Within r2SCAN meta-GGA, BiPd2F8 (#12) is found to have a Curie–Weiss temperature of 94 K and a magnon bandwidth W of 379 meV.
Within r2SCAN+rVV10, La6ReI10 (#2) is found to have a shortest La–Re bond length of 2.84 Å and a shortest La–I bond length of 3.16 Å.
Positive charge carriers (holes) in InAsO3 (#160) was studied in HSE06 + SOC, where its thermopower S with 1e+18 carriers/cm³ at 900 K equals 871 μV/K, its thermopower S with 1e+19 carriers/cm³ at 900 K equals 673 μV/K, its thermopower S with 1e+20 carriers/cm³ at 900 K equals 474 μV/K and its thermopower S with 1e+21 carriers/cm³ at 900 K equals 276 μV/K.
a Sb(0001)/diamond-type C(111) stack was studied in r2SCAN+rVV10, where its interface distance d_int equals 3.27 Å.
Within HSE06 + SOC, Sr2MgSbAs (Cmc21) is found to have a Seebeck coefficient at zero doping and 600 K with 1/τ(E) ∝ DOS(E) of -719 μV/K.
Ca4SnAs (#123) was studied in r2SCAN meta-GGA, where its Fermi-level density of states g(E_F) in the presence of SOC equals 0.26 per eV per atom.
V_Nb in R-Nb2O5 (optimal growth conditions for forming the defect) was studied in r2SCAN with HSE06 band edges, where its defect formation energy at mid-gap equals 5.60 eV.
Within r2SCAN+rVV10, HgGaSbTe (#160) is found to have an rms vibrational amplitude of mercury in the c direction at 298 K of 0.153 Å, a root-mean-square displacement of mercury perpendicular to the c axis at 298 K of 0.204 Å, an rms vibrational amplitude of gallium in the c direction at 298 K of 0.132 Å, a root-mean-square displacement of gallium perpendicular to the c axis at 298 K of 0.124 Å, an rms vibrational amplitude of antimony in the c direction at 298 K of 0.134 Å and a root-mean-square displacement of antimony perpendicular to the c axis at 298 K of 0.114 Å.
Within r2SCAN meta-GGA, TiMnFeSb (#216) is found to have a Curie temperature T_C of 963 K, a MFA critical temperature T_c of 1530 K, a Curie–Weiss temperature of 1250 K, a spin-wave stiffness coefficient of 552 meV Å² and an exchange constant A of 16 pJ/m.
Within r2SCAN+rVV10, In5Bi3 (#140) is found to have a bandwidth of hyperbolic dispersion of 0.00 eV.
Nb2FePtSn2 (#122) was studied in HSE06 + SOC, where its Seebeck coefficient at zero doping and 600 K with 1/τ(E) ∝ DOS(E) equals -873 μV/K and its Seebeck coefficient at zero doping and 900 K with 1/τ(E) ∝ DOS(E) equals -565 μV/K.
Within r2SCAN+rVV10, RbCe2Se6 (#71) is found to have a J_s of 0.044 T and a degree of spin polarisation at the Fermi energy of 100 %.
Within r2SCAN+rVV10, C8H20AuClN4O2 (#15) is found to have a V_zz at the Au nucleus of -99.9 ×10²¹ V/m², a gold electric field gradient (EFG) asymmetry parameter of 0.05, an unsigned quadrupole coupling constant (QCC) of Au of 1322 MHz and a max. NQR freq. (Au) of 661 MHz.
Within r2SCAN meta-GGA, Ba2SrPt (#52) is found to have a V_zz at the Pt nucleus of 5.88 ×10²¹ V/m² and a platinum electric field gradient (EFG) asymmetry parameter of 0.08.
V5P3 (#193) was studied in r2SCAN meta-GGA, where its logarithmic volume derivative of the magnetic moment equals 22.4.
Ba5AgIn2 (#140) was studied in r2SCAN meta-GGA, where its atomisation energy per atom equals 2.57 eV per atom, its total density of states (TDOS) at E_F equals 0.93 per eV per atom, its band-structure Sommerfeld coefficient γ_band equals 17.44 mJ/(mol K²) and its density ρ equals 4.74 g cm⁻³.